Calculated properties

formula & space group & system & theory & remark & result \\
\hline
alpha-alumina & R-3c & C at an interstitial site, charge +2, atom: Al with 5 O at 1.84 to 2.04 Å and 1 C at 1.98 Å, 2.0 Å from the defect & DFT (r2SCAN) & metastable, as the same atoms form a lower defect & ground-state Bader charge of Al 2.49 e; Δq_Bader(Al) relative to the pristine bulk -0.02 e \\
clean (10-10)-oriented AlN surface & - & surface Al atom (bonded to 3 N, and to O of the adsorbate; 0.1 Å below the adsorbate-free surface's top heavy atom) beside intact adsorbed MeOH, adsorbate coverage of 1.08 per nm² & r2SCAN on r2SCAN+rVV10 geometries & at best metastable, as a reacted form is lower & Bader charge on Al in the ground state 2.41 e; Al Bader charge (core-hole state, incl. hole charge) 2.73 e \\